[PBE] Nb, (001) surface slab, ~10 Å thick: near-Fermi-level density of states (DOS, window half-width ≈ 0.2 eV) = 1.028 states/eV per atom
[r2SCAN] WTeCrMoO12 (P4) (remark: doubtful: it includes the strain energy of another functional's geometry): formation energy = -1.62 eV atom⁻¹
[SevenNet-0 (machine-learned potential)] MgSiO3 (C2/m), neutral Mg monovacancy (V_Mg), vs. pure elements, 30 atoms/cell: defect formation enthalpy ΔHf = 7.33 eV
[SevenNet-l3i5 (machine-learned potential)] InGaAl2O6 (R3), neutral In monovacancy (V_In), vs. pure elements, 40 atoms/cell: defect formation enthalpy ΔHf = 7.21 eV
[PBEsol] AlBP2 (Cm): minimum interatomic distance = 1.872 Å
[PBE] NaLiTa2O6 (R3): effective mass of electrons = 0.91 m₀
[MEAM (force field)] CoCu (P63/mmc): C44 = 51.15 GPa, Poisson's ratio (Hill) = 0.356, vL (polycrystal) = 5.660 km/s, polycrystalline shear wave velocity = 2.673 km/s, elastic Debye temperature θD = 395.5 K
[PBE] SnGe (P63mc), (10-10) surface, 7.4 Å slab, dangling bonds saturated with H: E_vac − E_VBM = 4.57 eV
[PET-OMat-S+D3(BJ) (machine-learned potential)] WMoS2Te2 (P-6m2), substitutional Ta on the Mo site (Ta_Mo), 1 out of 4: ΔE_sub = -1.20 eV
[PBEsol+D3(BJ)] BiIn2SbTe6, two-dimensional crystal (remark: doubtful): E_vac − E_VBM = 5.24 eV
[PBEsol] PbCdSe2 (R-3m) (remark: without LO-TO splitting): highest optical phonon frequency at Γ = 152 1/cm
[PBE] zinc-blende GaAs (F-43m), Al substituting for Ga, 1 in 16: unit-cell parameter a = 5.766 Å, ⟨dNN⟩ (dopant site, 4-fold coordination) = 2.484 Å, ΔV/V (per-atom volumes) = -0.103 %
[PBE] Y4Bi2NbSbO14 (C2/m): formation energy = -2.59 eV atom⁻¹
[optB88-vdW] TaNbS4 (P2/m): calculated bandgap energy = 0.00 eV
[PET-OMAD-S (machine-learned potential)] NbSiC2 (R3m), (11-20) surface, 8.0 Å thin film: E_surf = 1.97 J/m2
[r2SCAN] HfZrC2 (P4/mmm), (110) surface, 7.0 Å film: near-Fermi-level density of states (DOS, window half-width ≈ 0.2 eV) = 0.159 states/eV per atom